Calculated properties

[r2SCAN] La2Ni6Be11 in R-3m, rhombohedral: total magnetic moment per atom = 0.00 μB per atom